DFT results

When the isolated Al adatom on Cu(111) at an A step (square microfacet) is calculated with r2SCAN+rVV10 (remark: this method missed its lab check on metal adatoms), the E_ads(step foot) relative to the gas-phase atom (negative = exothermic) is -4.246 eV.